First-principles data

bare m-HfO$_2$(-111) surface, surface Hf atom (bonded to 6 O, and to N of the adsorbate; 1.0 Å below the adsorbate-free surface's top heavy atom; one of 3 alike) beside the adsorbed product of the step Hf(NEtMe)4 → Hf(NEtMe)3* + NEtMe*, coverage 0.76 per nm²
functional: r²SCAN ΔSCF on r²SCAN+rVV10 geometries
remark: its lab check passed, but had no case like this; its calibration, in a metal, may not carry over; the product may have lower forms; less sure for a transition metal in a compound
Hf 4f7/2 XPS binding energy referred to the vacuum level of the surface before adsorption and calibrated to a single measured peak: 21.55 eV